| Crystal | Space group | Theory | Remark | Spin-summed Fermi surface area [Å⁻²] | Average Fermi velocity [×10⁵ m/s] | N(E_F) [states/(eV atom)] |
|---|---|---|---|---|---|---|
| D019 MoRh3 | No. 194 | TASK | not checked against measurements | 34.6 | 4.60 | 0.816 |
| L21 MgNi2Sn | - | r2SCAN with spin–orbit coupling | not checked against measurements | 37.2 | 7.10 | 0.475 |